First-principles data

Formula & Symmetry & Case & Method & Remark & Density of states within about 0.2 eV of the Fermi level [states/eV per atom] \\
\hline
YSc2Ir3 & P4/mmm & (110) surface, 6.8 Å film & LDA & doubtful & 0.640 \\
Pd4Au5 & Immm & - & HSE & - & 0.268 \\